Simulation summary

r2SCAN+rVV10 predicts that Ge3Si4Sn5 (space group Pm) has a density of electronic states g(E) within roughly 0.4 eV on either side of the Fermi level of 0.080 states/eV per atom. r2SCAN+rVV10 predicts that Al6C5NTi12 (space group P-31m) (remark: doubtful: it includes the strain energy of another functional's geometry) has a formation energy from the elements of -0.91 eV/atom. HISS gives a (001)-oriented BiPtSe surface (space group P2_13) (thickness t = 9.7 Å) (remark: doubtful: it includes the strain energy of another functional's geometry) an E_surf of 0.43 J/m^2. r2SCAN+D3(BJ)-ATM gives Zr4ZnCdO (space group P-1) a density of electronic states g(E) within roughly 0.4 eV on either side of the Fermi level of 0.732 states/eV per atom.